DFT results

| Compound | Space group | Case | Theory | Remark | Result |
|---|---|---|---|---|---|
| In3GaAsPSb2 | Cm, no. 8 | (001) in-plane biaxial strain of -1.5% | r²SCAN | - | lattice constant a 14.23 Å; lattice constant b 4.299 Å; lattice constant c 7.663 Å; density 5.481 g/cm³; mean distance to the nearest neighbour 2.550 Å; shortest distance from In to its first shell of neighbours 2.607 Å |
| CuAlSiSe4 | I-4, no. 82 | - | r²SCAN | without LO-TO splitting | highest zone-center phonon frequency 417 cm⁻¹ |
| CsNS3 | R3m, no. 160 | - | r²SCAN | - | density 2.775 g/cm³; mean distance to the nearest neighbour 2.031 Å; lattice constant a 7.221 Å; lattice constant c 9.664 Å; mean distance from the Cs site to its 16 nearest neighbours 3.811 Å |
| CaZn2Ge2 | Fmmm, no. 69 | - | MN12-SX | - | theoretical band gap 0.00 eV |